Calculated properties

elementary step CH₂* → CH* + H* on the Si-terminated (011) surface of PtSi (axes b < a < c) by harmonic transition-state theory on optB88-vdW//rev-vdW-DF2 (remark: the same calculation in rev-vdW-DF2 missed its lab check on barriers) -> log₁₀ of the forward rate constant k_f (s⁻¹) at 200 °C -5.0, log₁₀ of the forward rate constant k_f (s⁻¹) at 300 °C -1.8, log₁₀ of the forward rate constant k_f (s⁻¹) at 400 °C 0.5
Mo (Im-3m), Mo migration by the vacancy mechanism, path: a nearest-neighbour hop by r2SCAN (remark: the same calculation in PBEsol missed its lab check) -> lowest principal component of the activation elastic dipole tensor, transition state minus the orientation average of the ground state (positive if the crystal expands) -4.1 eV, middle principal value of the elastic dipole difference between the transition state and the orientational average of the ground state, positive for expansion 2.5 eV, highest principal value of the activation elastic dipole tensor (saddle point minus orientation-averaged ground state, positive for expansion) 2.5 eV
gaseous IrHBr2 by PBE0-D3(BJ) -> R(Ir-H), central atom-ligand 1.537 angstrom, R(Ir-Br), central atom-ligand 2.298 angstrom, IAO net atomic charge on the central iridium atom 0.47 e, q_Bader(Ir), central atom 0.54 e
Sc(C₂H₄)Cl₂* → ScCl₂* + C₂H₄* on Al/Sc-terminated Al₃Sc(111) by harmonic transition-state theory on rev-vdW-DF2 (remark: this method missed its lab check on barriers) -> log₁₀ of the forward rate constant k_f (s⁻¹) at 200 °C 9.5, log₁₀ of the forward rate constant k_f (s⁻¹) at 300 °C 10.4, log₁₀ of the forward rate constant k_f (s⁻¹) at 400 °C 11.0, log10(k_rev/s⁻¹) at 300 °C, per site at unit coverages 9.7